DFT results

According to rev-vdW-DF2, a (010) film of PdAuSn8 (about 12 Å thick (on the ordered crystal's own axes), with Bi for the outermost Sn) has a WF of 4.11 eV.